HSE06-D3(BJ)//r²SCAN+rVV10 with a CCSD(T) cluster correction run on α-cristobalite SiO2(101) with 4.9 single silanols per nm², etch step (*O)SiF3 + HCl(g) + NH3(g) → *OH + NH3(g) + SiClF3(g) (HCl breaking the last Si-O back bond, with NH3 as the proton's relay; once the site has reacted with 2 HF), 1.63 nm² cell (remark: r2SCAN+rVV10 missed its lab check on barriers; a higher saddle may lie on the way; the saddle covers only a later part of the step) finished: TS energy relative to isolated reactants = -0.12 eV